Li<sub>5</sub>CuO<sub>4</sub> in #12, point defect V<sub>Li</sub><sup>0</sup> (site 2 of 3), 40-atom cell | HISS (remark: doubtful: the k-points may have missed a band edge, or a crossing of bands) | computed energy separation between the highest filled and lowest empty states: 0.098 eV